Calculated properties

Q: What does r²SCAN+D3(BJ) give for trigonal Ge<sub>3</sub>Ga<sub>3</sub>Sb<sub>3</sub>SeS<sub>2</sub> [P31m]?
A: The density is 4.923 g/cm³, the mean distance to the nearest neighbour is 2.465 Å, the lattice constant a is 6.762 Å, the lattice constant c is 7.968 Å, the mean distance from Se to its 3 nearest neighbours is 2.527 Å and the mean distance from S to its 3 nearest neighbours is 2.406 Å.

Q: What does r2SCAN give for cubic Sr<sub>2</sub>Pd [Fm-3m]?
A: The density is 4.501 g/cm³, the mean distance to the nearest neighbour is 3.232 Å, the lattice constant a is 7.463 Å and the mean distance from the Pd site to its 8 nearest neighbours is 3.232 Å.

Task: estimate the r2SCAN result for Be2Al2Si2P5N [P1].
Answer: density 2.571 g/cm³, mean distance to the nearest neighbour 2.044 Å, lattice constant a 6.166 Å, lattice constant b 6.166 Å, lattice constant c 6.787 Å and mean distance from N to its 4 nearest neighbours 1.917 Å

Task: estimate the r2SCAN result for hexagonal KCaAt<sub>3</sub> [P6<sub>3</sub>/mmc].
Answer: density 4.774 g/cm³, mean distance to the nearest neighbour 3.426 Å, lattice constant a 8.604 Å, lattice constant c 7.695 Å and mean distance from the K site to its 12 nearest neighbours 4.419 Å

Task: estimate the r2SCAN result for tetragonal Al<sub>2</sub>PtPd [P4/mmm].
Answer: density 10.31 g/cm³, mean distance to the nearest neighbour 2.649 Å, lattice constant a 3.071 Å, lattice constant c 6.070 Å and mean distance from the Al site to its 12 nearest neighbours 2.784 Å

Q: What does PBEsol give for tetragonal Ta<sub>2</sub>TiNi [P4mm]?
A: The density is 12.54 g/cm³, the mean distance to the nearest neighbour is 2.644 Å, the lattice constant a is 2.833 Å, the lattice constant c is 7.728 Å and the mean distance from the Ta site to its 13 nearest neighbours is 2.936 Å.

Q: What does r2SCAN give for Hg5Sn3Se8 [R-3m]?
A: The density is 8.394 g/cm³, the mean distance to the nearest neighbour is 2.904 Å, the lattice constant a is 8.233 Å, the lattice constant c is 20.12 Å and the mean distance from the Hg site to its 6 nearest neighbours is 2.915 Å.

Task: estimate the r²SCAN+rVV10 result for triclinic NiSe<sub>6</sub>I<sub>2</sub> [P-1].
Answer: density 5.231 g/cm³, mean distance to the nearest neighbour 2.361 Å, lattice constant a 4.407 Å, lattice constant b 7.683 Å, lattice constant c 8.286 Å and mean distance from I to its nearest neighbour 2.516 Å

Task: estimate the rVV10 result for trigonal VHf<sub>2</sub>S<sub>3</sub>Se<sub>3</sub> [P3m1].
Answer: density 6.010 g/cm³, mean distance to the nearest neighbour 2.574 Å, lattice constant a 3.633 Å, lattice constant c 17.91 Å and mean distance from the Hf site to its 6 nearest neighbours 2.589 Å

Q: What does HSE06 give for cubic LiKHgTe [F-43m]?
A: The density is 5.181 g/cm³, the mean distance to the nearest neighbour is 3.390 Å, the lattice constant a is 7.828 Å and the mean distance from the Li site to its 8 nearest neighbours is 3.390 Å.

Q: What does r2SCAN give for CaZnBi [I4/mmm]?
A: The density is 6.693 g/cm³, the mean distance to the nearest neighbour is 3.106 Å, the lattice constant a is 4.442 Å, the lattice constant c is 15.82 Å and the mean distance from the Zn site to its 12 nearest neighbours is 3.182 Å.

Task: estimate the r2SCAN result for monoclinic Ni<sub>4</sub>AgSb [C2/m].
Answer: density 9.880 g/cm³, mean distance to the nearest neighbour 2.569 Å, lattice constant a 4.460 Å, lattice constant b 8.063 Å, lattice constant c 4.435 Å and β of the conventional cell 101.9 °

Q: What does r2SCAN give for orthorhombic SrZn<sub>2</sub>AlSi [Imm2]?
A: The density is 4.646 g/cm³, the mean distance to the nearest neighbour is 2.675 Å, the lattice constant a is 4.168 Å, the lattice constant b is 4.258 Å, the lattice constant c is 11.02 Å and the mean distance from the Sr site to its 16 nearest neighbours is 3.349 Å.

Q: What does PBEsol give for orthorhombic Cu<sub>5</sub>Ga [Cmmm]?
A: The density is 9.092 g/cm³, the mean distance to the nearest neighbour is 2.526 Å, the lattice constant a is 3.640 Å, the lattice constant b is 10.66 Å, the lattice constant c is 3.646 Å and the mean distance from the Cu site to its first shell of neighbours is 2.643 Å.

Task: estimate the r2SCAN result for tetragonal Li<sub>2</sub>CdGeSe<sub>4</sub> [I-42m].
Answer: density 4.728 g/cm³, mean distance to the nearest neighbour 2.576 Å, lattice constant a 7.340 Å, lattice constant c 6.712 Å and mean distance from the Li site to its 14 nearest neighbours 3.343 Å
When Li2CdGeSe4 (orthorhombic) is measured, the density is 4.357 g/cm³ (X-ray density).

Task: estimate the r2SCAN result for rhombohedral La<sub>2</sub>RuLi<sub>3</sub> [R-3m].
Answer: density 5.155 g/cm³, mean distance to the nearest neighbour 2.839 Å, lattice constant a 5.216 Å, lattice constant c 16.39 Å and mean distance from the Li site to its 6 nearest neighbours 2.779 Å

Q: What does PBEsol give for monoclinic CaTeF<sub>6</sub> [C2/m]?
A: The density is 2.919 g/cm³, the mean distance to the nearest neighbour is 2.099 Å, the lattice constant a is 10.54 Å, the lattice constant b is 6.115 Å, the lattice constant c is 6.088 Å and the β of the conventional cell is 125.3 °.

Task: estimate the r2SCAN result for MgZn2Sb2 [P-3m1].
Answer: density 5.648 g/cm³, mean distance to the nearest neighbour 2.770 Å, lattice constant a 4.333 Å, lattice constant c 7.208 Å and mean distance from the Sb site to its 7 nearest neighbours 2.852 Å

Q: What does HSE06 give for monoclinic ordered Ba<sub>1.5</sub>Sr<sub>0.5</sub>CdSb<sub>2</sub> [Cm]?
A: The density is 5.417 g/cm³, the mean distance to the nearest neighbour is 3.123 Å, the lattice constant a is 18.50 Å, the lattice constant b is 4.878 Å, the lattice constant c is 8.231 Å and the β of the conventional cell is 90.31 °.

Task: estimate the r2SCAN result for tetragonal hafnium oxide.
Answer: density 10.50 g/cm³, lattice constant a 3.577 Å, lattice constant c 5.203 Å and mean distance from Hf to its 4 nearest neighbours 2.059 Å
As measured, HfO2 (phase not stated) has a density of 10 g/cm³.

Q: What does r2SCAN give for cubic MgZn<sub>2</sub>Ir [Fm-3m]?
A: The density is 10.01 g/cm³, the mean distance to the nearest neighbour is 2.655 Å, the lattice constant a is 6.132 Å and the mean distance from the Zn site to its 8 nearest neighbours is 2.655 Å.

Q: What does r2SCAN give for tetragonal BaAuGaGe<sub>2</sub> [I-4m2]?
A: The density is 8.003 g/cm³, the mean distance to the nearest neighbour is 2.810 Å, the lattice constant a is 4.663 Å, the lattice constant c is 10.48 Å and the mean distance from the Au site to its 4 nearest neighbours is 2.682 Å.

Task: estimate the r2SCAN result for rhombohedral Zn<sub>3</sub>Al [R-3m].
Answer: density 6.250 g/cm³, mean distance to the nearest neighbour 2.693 Å, lattice constant a 2.813 Å and mean distance from the Zn site to its 12 nearest neighbours 2.755 Å

Q: What does PBEsol give for trigonal B<sub>4</sub>N<sub>3</sub>P [P3m1]?
A: The density is 3.385 g/cm³, the mean distance to the nearest neighbour is 1.606 Å, the lattice constant a is 2.687 Å, the lattice constant c is 9.120 Å and the mean distance from the B site to its first shell of neighbours is 1.617 Å.

Q: What does r2SCAN give for ZnTe [F-43m] (-1.2% uniaxial strain along [001])?
A: The density is 5.632 g/cm³, the mean distance to the nearest neighbour is 2.644 Å, the shortest distance from Te to its first shell of neighbours is 2.644 Å, the longest distance from Te to its first shell of neighbours is 2.644 Å and the mean transverse strain is 0.433 %.
In the lab, unstrained ZnTe (zincblende, F-43m) shows a density of 5.65 g/cm³ (300 K).

Task: estimate the r2SCAN result for CdGeN2 [I-42d].
Answer: density 6.778 g/cm³, mean distance to the nearest neighbour 1.964 Å, lattice constant a 4.920 Å, lattice constant c 8.624 Å and mean distance from the Cd site to its 4 nearest neighbours 2.266 Å

Task: estimate the r2SCAN result for FeNiO3 [R-3].
Answer: density 5.715 g/cm³, mean distance to the nearest neighbour 1.892 Å, lattice constant a 4.930 Å, lattice constant c 13.46 Å and mean distance from the Fe site to its 6 nearest neighbours 1.951 Å

Q: What does r2SCAN give for tetragonal La<sub>5</sub>ScRh<sub>2</sub>Zn<sub>4</sub> [I4mm]?
A: The density is 6.947 g/cm³, the mean distance to the nearest neighbour is 3.068 Å, the lattice constant a is 5.125 Å, the lattice constant c is 21.97 Å, the mean distance from Sc to its 8 nearest neighbours is 3.017 Å and the mean distance from La to its 8 nearest neighbours is 3.179 Å.

Task: estimate the r2SCAN result for monoclinic Pd<sub>3</sub>CuAg<sub>2</sub>O<sub>6</sub> [P2/m].
Answer: density 7.431 g/cm³, mean distance to the nearest neighbour 1.996 Å, lattice constant a 4.380 Å, lattice constant b 5.324 Å, lattice constant c 6.851 Å and β of the conventional cell 103.8 °

Q: What does r2SCAN give for WRuCo2 [I-4m2]?
A: The density is 13.20 g/cm³, the mean distance to the nearest neighbour is 2.609 Å, the lattice constant a is 3.690 Å, the lattice constant c is 7.440 Å and the mean distance from the Co site to its 12 nearest neighbours is 2.616 Å.

Q: What does r2SCAN give for hexagonal Ta<sub>3</sub>MoN<sub>4</sub> [P-6m2]?
A: The density is 13.61 g/cm³, the mean distance to the nearest neighbour is 2.209 Å, the lattice constant a is 5.845 Å, the lattice constant c is 2.867 Å and the mean distance from the Ta site to its 6 nearest neighbours is 2.210 Å.

Q: What does r2SCAN give for orthorhombic TaW<sub>2</sub>Ge<sub>6</sub> [C222]?
A: The density is 11.81 g/cm³, the mean distance to the nearest neighbour is 2.633 Å, the lattice constant a is 4.898 Å, the lattice constant b is 8.422 Å, the lattice constant c is 6.711 Å and the mean distance from the W site to its 10 nearest neighbours is 2.747 Å.